Calculated properties

glassy InGaZnO₄, In atom (bonded to 6 O; 3.53 Å from the defect) at an O vacancy (charge 0; the missing O was bonded to 1 In, 1 Ga and 1 Zn; nearest metals In at 1.8 Å, Zn at 1.9 Å, Ga at 2.3 Å, In at 2.9 Å and In at 3.5 Å) by LAK on r2SCAN geometries (remark: such values missed their lab check, which had only other elements; a learned potential made the glass) -> C_Q(¹¹⁵In) 113 MHz